DFT results

AsF₆Li₃ in No. 12 by r2SCAN meta-GGA => calculated density 3.03 g/cm³, energy above the lowest-energy combination of other phases 42 meV per atom
S₄SnTi₅ in No. 187, spin-restricted by DFT (PBE) => calculated density 5.08 g/cm³, E_coh per atom 5.43 eV per atom, density of states at the Fermi level 0.40 per eV per atom
Ag₂Cu₇O₈ in No. 47 by r2SCAN meta-GGA => maximum local moment m_max 0.62 μB
Cs₂HgPt in No. 225 by GLLB-SC => calculated ΔEg (smallest vertical gap minus band gap, GLLB-SC) 0.00 eV
Cl₆RbSb in No. 132 by DFT (PBE) => net magnetic moment μ 0.00 μB/atom
Al₂Ru in No. 181 by DFT (PBE) => net magnetic moment μ 0.00 μB/atom
Eu₂O₆SbSc in No. 12 by r2SCAN meta-GGA => net magnetic moment μ 1.40 μB/atom
As₄Cs₂Ni₂O₁₁ in No. 1 by r2SCAN+U => maximum local moment m_max 1.71 μB, volume magnetization μ0M 0.00 T, min(E_non-FM) − EFM -3 meV per magnetic atom
Pd₃Si₃Zr in No. 63 by DFT (PBE) => E_form -0.74 eV per atom
F₃Ti in No. 15 by r2SCAN+U => calculated density 3.12 g/cm³, energy above the lowest-energy combination of other phases -182 meV per atom; vs lab value: F3Ti (R-3c): density = 3 g/cm³ (powder)
CCl₂O₃Tl₄ in No. 38 by HSE06 hybrid DFT => calculated band-gap energy 2.80 eV
Cr₂PSbSe₆ in No. 31 by DFT (PBE) => maximum local moment m_max 2.82 μB, volume magnetization μ0M 0.29 T, min(E_non-FM) − EFM 3 meV per magnetic atom
high-pressure clinoenstatite (MgO₃Si) in No. 15 by r2SCAN meta-GGA => calculated density 3.30 g/cm³, energy above the lowest-energy combination of other phases 9 meV per atom, E_coh per atom 6.04 eV per atom; vs lab value: MgO3Si (phase not stated): density = 3.21 g/cm³ (293 K)
Be₂BrH₄N in No. 5 by HSE06 hybrid DFT => calculated min. direct gap 6.25 eV
LiMnO₄P in No. 63 by r2SCAN+U => calculated density 3.56 g/cm³, energy above the lowest-energy combination of other phases 17 meV per atom; vs lab value: LiMnO4P (lithiophilite, Pnma): density = 3.5 g/cm³
Na₃O₅PZn in No. 33 by HSE06 hybrid DFT => calculated band-gap energy 4.57 eV
CaP₂Sn₂ in No. 194 by r2SCAN meta-GGA => net magnetic moment μ 0.00 μB/atom
NiPd₂Zr₃ in No. 63 by r2SCAN meta-GGA => volume 18.2 A^3/atom
MgO₆Ta₂ in No. 65 by r2SCAN meta-GGA => E_form -3.08 eV per atom
Ni₃P₄ in No. 14 by DFT (PBE) => net magnetic moment μ 0.00 μB/atom
LiNi₃O₈Si₂ in No. 12 by HSE06 hybrid DFT => E_form -2.04 eV per atom
Be₃GeLi₂N₄ in No. 160 by r2SCAN meta-GGA => calculated density 3.18 g/cm³, energy above the lowest-energy combination of other phases 124 meV per atom, E_coh per atom 4.54 eV per atom
scheelite-type NaO₄Re by r2SCAN+rVV10 => volume 13.3 A^3/atom
Cl₆Cs₂InLa in No. 225 by r2SCAN meta-GGA => volume 39.0 A^3/atom